First-principles data

According to HSE06 on r²SCAN geometries, cubic BN (F-43m) with Si on 6.25% of the B sites (5.3×10²¹ cm⁻³) (periodic array of neutral dopants, at the undoped r2SCAN lattice, no spin-orbit coupling) (remark: this method missed its lab check) has a m*_opt (electrons) of 0.441 mₑ and an ωp (unscreened) of 4.08 eV.
According to TASK on r²SCAN+rVV10 geometries, Re-doped 2H-MoS₂ (P63/mmc) with 3.12% of Mo sites substituted (5.8×10²⁰ cm⁻³) (layered bulk, neutral dopants in a periodic supercell, undoped r2SCAN+rVV10 lattice parameters, without SOC) (remark: the same calculation in HSE06 missed its lab check; the mass is rough, as the band is strongly mixed; the sampled k-points may miss some valleys) has a m*_opt (electrons) of 0.781 mₑ and an ωp (unscreened) of 1.01 eV.
At the r2SCAN level, MgZnO₂ (Pmc21) with 12.5% of the Mg sites occupied by Si (2.6×10²¹ cm⁻³) (periodically doped ordered alloy, neutral impurities, r2SCAN cell parameters from before doping, excluding SOC) (remark: the same calculation in HSE06 missed its lab check) shows a m*_opt (electrons) of 0.870 mₑ and an ωp (unscreened) of 2.90 eV.
According to HSE06 on r²SCAN geometries, Te-site-doped ZnTe (F-43m) with 5.6×10²⁰ Br atoms per cm³ (3.12% of that sublattice) (non-SOC calculation, ordered array of charge-neutral dopants, undoped r2SCAN+rVV10 cell parameters) (remark: this method missed its lab check; the sampled k-points may miss some valleys) has a m*_opt (electrons) of 0.250 mₑ and an ωp (unscreened) of 1.75 eV.
At the LAK on r²SCAN geometries level, Zn2SnO4 (P4122) with Ga on 12.5% of the Zn sites (3.1×10²¹ cm⁻³) (periodic array of neutral dopants, site beside 6 O, at the undoped r2SCAN lattice, site symmetry 2, no spin-orbit coupling) (remark: the same calculation in HSE06 missed its lab check; another form is close in energy, and other methods may prefer it) shows a m*_opt (electrons) of 0.579 mₑ and an ωp (unscreened) of 2.71 eV.
According to HSE06 on r²SCAN geometries, wurtzite CdS (P6₃mc) in which Ga replaces 6.25% of the Cd atoms, a dopant density of 1.2×10²¹ cm⁻³ (non-SOC calculation, ordered array of charge-neutral dopants, undoped r2SCAN+rVV10 cell parameters) (remark: this method missed its lab check) has a m*_opt (electrons) of 0.458 mₑ and an ωp (unscreened) of 1.94 eV.